First-principles data

crystal & space group & theory & bulk modulus [GPa] \\
\hline
BaSrAgBi & F-43m & PET-OMat-S (machine-learned potential) & 28 \\
MoPt4 & I4/m & MEAM (force field) & 271 \\